compound  system  functional  remark  ¹⁷O quadrupole coupling constant (C_Q) [MHz]  quadrupolar asymmetry
amorphous InGaZnO4 (cooled at 3 K/ps)  O atom (bonded to 3 In and 1 Zn; 2.52 Å from the defect) at interstitial H (charge -1; as H on metal; nearest metals Zn at 1.8 Å, In at 2.0 Å, Zn at 2.1 Å, Ga at 3.1 Å and Ga at 3.4 Å)  r²SCAN  such values missed their lab check; a learned potential made the glass; usually not the lowest form at this charge; includes a lasting rearrangement of the glass  -0.95  0.64